Crystal & Case & Method & Remark & σ$_{m}$ at 100 eV [Å²] & σ$_{m}$ at 300 eV [Å²] & σ$_{m}$ at 1000 eV [Å²] & σ$_{m}$ at 3000 eV [Å²] \\
\hline
an isolated pair of neutral K and Ni atoms & lowest electronic state found, classical scattering by the repulsive part of the potential, by centre-of-mass energy & scalar-relativistic CCSD(T) & not checked against measurements; less sure, as one determinant describes the pair poorly & 3.03 & 1.83 & 0.987 & 0.480 \\